rev-vdW-DF2//r2SCAN+rVV10 gives the reaction O-H* + Hf(NMe2)4 → O-Hf(NMe2)3* + HNMe2 (Hf(NMe2)4 = tetrakis(dimethylamido)hafnium) at a full inhibitor layer of 1,2-ethanedithiol (bound by ethanedithiol + OH* → C2H5S2* + H2O; 3.3 per nm²) on amorphous HfO2 with 6.7 OH per nm² (1.19 nm² cell) (remark: not checked against measurements; a surface atom is drawn up, over an unknown barrier; one patch of a glass that a learned potential made) a reaction energy (from the separated reactants to the adsorbed products) of -0.81 eV and a reaction energy (from the separated reactants to the separated products) of -0.01 eV.